Calculated properties

* ordered GeS$_{0.5}$Se$_{0.5}$, phosphorus substitutional on sulfur in a sheet, in-plane strain ε$_{xx}$ = ε$_{yy}$ = -1.2%, 25% P: SCAN electron work function 5.0 eV
* Si4Ge3Sn (space group P3m1), neutral Si vacancy (next to 3 Ge and 1 Si), 32-atom cell, from the pure elements: PBE (remark: doubtful: it includes the strain energy of another functional's geometry) defect formation energy 2.2 eV
* pyrite-type NiAs2 (space group Pa-3), neutral Ni-on-As antisite, 24-atom cell: r2SCAN average DOS within approximately ±0.4 eV of the Fermi level 0.352 states/eV per atom
* TiAsI (space group P3m1, #156), 2D sheet, layer count 1: HSEsol calculated E$_g$ 1.5 eV
* CuAu-type In$_{0.5}$Ga$_{0.5}$P, neutral gallium-on-phosphorus antisite defect, supercell size: 32 atoms: PBE calculated electronic gap between occupied and empty levels 0.000 eV
* BiSb3Se3Te3 (space group Cm): PBE+D3(BJ) calculated largest spacing between adjacent energy levels near the Fermi level 0.278 eV, calculated electronic gap between occupied and empty levels 0.278 eV
* PbTe (space group I4/mmm, #139), neutral tellurium vacancy, +1% biaxial (001) strain, 32-atom supercell, Pb-rich conditions: MACE-MPA-0 (machine-learned potential) (remark: doubtful) defect formation energy 0.8 eV
* InLiO (space group P4/mmm), (110) surface, 8.6 Å film: PW91 electron work function 4.2 eV
* WMo3S4Se4 (space group Cm), V substituting for Mo (site 3 of 3), 16.7% V: PBE+D3(BJ) a 25.16 Å, length of lattice vector b 3.223 Å, length of lattice vector c 5.573 Å, ⟨d$_{NN}$⟩ (dopant site, 6-fold coordination) 2.393 Å, relative change in mean atomic volume -0.924 %
* BaCd$_2$SbBi (space group P3m1, #156): revPBE (remark: doubtful) average DOS within approximately ±0.2 eV of the Fermi level 0.055 states/eV per atom
* CdSn5O6 (space group Pmm2), sheet, 1 layer: r2SCAN+D3(BJ) (remark: doubtful) CBM depth below vacuum 3.2 eV
* ordered Ge$_{1.5}$Si$_{1.5}$N$_4$ (space group R3, #146), carbon substitutional on nitrogen (next to 3 Si), 1-in-16 replacement: AM05 total magnetic moment per cell 1 μ_B, maximum atom-resolved spin moment 0.365 μ_B
* NbW2Si6 (space group Fmmm), (001) surface, 20.5 Å film: PET-OMAD-S (machine-learned potential) γ$_{surf}$ 2.3 J m-2
* K, (110) film, about 11 Å thick: PBE a 5.241 Å, length of lattice vector b 7.412 Å, mean nearest-neighbor separation 4.539 Å, thickness between the outermost atoms 7.454 Å
* B1 AlAs: r2SCAN average DOS within approximately ±0.2 eV of the Fermi level 0.366 states/eV per atom, mean Fermi velocity ⟨v$_F$⟩ 7.355 10⁵ m/s
* YNi$_2$Si$_2$ (100) surface (space group I4/mmm, #139), 5.9 Å thin film: PBEsol mean nearest-neighbor separation 2.369 Å, z$_{max}$ − z$_{min}$ of the slab's atomic positions 4.128 Å, closest atom–atom distance 2.190 Å
* CoMn (110) surface (space group Pm$\bar{3}$m, #221), 4.0 Å thin film: MEAM (force field) γ$_{surf}$ 1.6 J m-2
* ordered Mg$_{0.75}$Zn$_{0.25}$S (space group P$\bar{6}$m2, #187), lithium substitutional on zinc, 1-in-4 replacement: HSEsol calculated largest spacing between adjacent energy levels near the Fermi level 2.825 eV, calculated electronic gap between occupied and empty levels 0.000 eV
* scheelite ZrGeO$_4$ (001) surface, 5.3 Å thin film: vdW-DF-cx (remark: doubtful: it includes the strain energy of another functional's geometry) γ$_{surf}$ 1.3 J m-2
* ordered Hf$_{0.5}$Ti$_{0.5}$IrSi$_2$ (space group Pm, #6), zinc substitutional on silicon (site 4 of 4), doped with 25% zinc, biaxially strained by +2% in the ordered crystal's own (001) plane: optB88-vdW average DOS within approximately ±0.4 eV of the Fermi level 0.404 states/eV per atom
* ordered In$_{0.5}$Ga$_{0.5}$S$_{0.375}$Se$_{0.625}$ (space group Pm, #6): PBE+D3(BJ) calculated E$_g$ 0.6 eV
* Li3Bi (space group Immm): PBEsol highest Γ-point phonon frequency of the simulation cell 382.4 1/cm
* Cs$_4$BiNbBr$_9$Cl$_3$ (space group Cm, #8): HSE06@PBE calculated E$_g$ 1.6 eV
* TiTaGe2Si2 (space group C2): PBEsol formation enthalpy -0.5 eV per atom